DFT results

We ran r2SCAN+rVV10 on CsCuSc₂S₄ (P2/m) and found that its shear modulus is 37 GPa and its Young's modulus is 93 GPa.
We ran r2SCAN on Hf₅In₃N₃ (R3m) and found that its shear modulus is 85 GPa and its Young's modulus is 214 GPa.
We ran r2SCAN+rVV10 on Mg₄CdTe₅ (P3m1) and found that its shear modulus is 13 GPa and its Young's modulus is 35 GPa.
We ran r2SCAN on V₂W (Fmmm) and found that its shear modulus is 77 GPa and its Young's modulus is 208 GPa.